DFT results

Formula & Symmetry & Method & Remark & Excess enthalpy over a mechanical mixture of P$\bar{6}$2m La$_{6}$PdIn$_{2}$ and P$\bar{6}$2m La$_{6}$AuIn$_{2}$ [meV/atom] \\
\hline
La$_{12}$PdAuIn$_{4}$ & P$\bar{6}$2m & HISS & doubtful: the cell and its end members may not have kept one structure & -4.304 \\